{"formula": "clean (101)-oriented anatase-type TiO₂ surface", "case": "F atom (bonded to Mo; F-Mo 1.84 Å; one of 2 alike) of intact adsorbed MoF6, surface coverage 0.86 nm⁻²", "xc": "r2SCAN ΔSCF on r2SCAN+rVV10 geometries", "remark": "its lab check passed, but had no case like this; at best metastable, as a reacted form is lower", "F 1s binding energy (referenced to the vacuum level of the adsorbate-free surface, calibrated to one measured line) [eV]": 690.31}
{"formula": "bare C54-TiSi2(001)", "case": "surface Ti atom (bonded to H and 7 Si, and to C of the adsorbate; level with the adsorbate-free surface's top heavy atom) beside intact adsorbed SiH3(NiPr2), coverage 0.64 per nm²", "xc": "RPBE ΔSCF on r2SCAN+rVV10 geometries", "remark": "its lab check passed, but had no case like this; the thin slab distorts; the surface is metastable, as it has a lower form; its calibration, in a metal, may not carry over; a bond of the surface opens", "Ti 2p3/2 BE (vs. E_F, one-point calibration to experiment) [eV]": 453.89}
{"formula": "short-circuited capacitor of tetragonal P4mm PbTiO₃ (001) between a SrO-terminated SrRuO₃(001) bottom electrode and an Ir(001) top electrode", "case": "17 cation planes thick, ending in TiO2, cubic perovskite SrRuO3 and fcc Ir strained to fit the film, abrupt single-domain model, polarized away from the top interface, at the interface that the polarization points away from", "xc": "r2SCAN+rVV10", "remark": "not checked against measurements", "number of contacts per unit area between film O and electrode Ir atoms [per nm²]": 13.3, "d_min(O_film–Ir_electrode) [Å]": 2.04, "mean contact distance d(O_film–Ir_electrode) [Å]": 2.04, "number of contacts per unit area between film Ti and electrode Ir atoms [per nm²]": 26.6, "d_min(Ti_film–Ir_electrode) [Å]": 2.99, "mean contact distance d(Ti_film–Ir_electrode) [Å]": 2.99}
{"formula": "the reaction Ir(MeCp)(cod)* → Ir(cyclo[C(CH2)CHCHCHCH])(cod)* + H* on Ir(111) precovered with 3.7 NH per nm²", "case": "1.61 nm² cell, cod: 1,5-cyclooctadiene", "xc": "r2SCAN+rVV10//rev-vdW-DF2", "remark": "the same calculation in rev-vdW-DF2 missed its lab check on clean surfaces' barriers; the layer has a lower arrangement that the search missed; the search may have missed a lower arrangement of the layer; any barrier to entering the layer is left out", "saddle-point energy with respect to the gaseous reactant [eV]": -0.21}